NbTaC₂ (R3̄m, rhombohedral)
functional: PBE
DOS near E_F (about ±0.2 eV): 0.359 states/eV per atom

tetragonal tungsten disilicide, -0.5% (100) biaxial strain
functional: WC
DOS near E_F (about ±0.2 eV): 0.082 states/eV per atom

Si3C2Ge (P3m1)
functional: PBE
DOS near E_F (about ±0.2 eV): 0.245 states/eV per atom

NiAs-type PtSb (P6₃/mmc, hexagonal)
functional: PBE
DOS near E_F (about ±0.2 eV): 0.493 states/eV per atom
average electron speed at the Fermi level: 7.540 10⁵ m/s

PdNi₃SiGe₃ (Pm, monoclinic)
functional: PBE
DOS near E_F (about ±0.2 eV): 0.307 states/eV per atom

Li₃Cu₅ (P3m1, trigonal)
functional: PBE
DOS near E_F (about ±0.2 eV): 0.337 states/eV per atom

Heusler MnCo2Si (Fm-3m)
functional: PW91
DOS near E_F (about ±0.2 eV): 0.300 states/eV per atom
average electron speed at the Fermi level: 5.193 10⁵ m/s
DOS spin polarization near E_F: 99.67 %
highest spin magnetic moment among all atomic sites: 2.896 μB
observed: ordered moment = 3.6 μB (L21, for Mn)

HgSiSb₂ (R3m, rhombohedral)
functional: revTPSS
DOS near E_F (about ±0.2 eV): 0.350 states/eV per atom
average electron speed at the Fermi level: 4.409 10⁵ m/s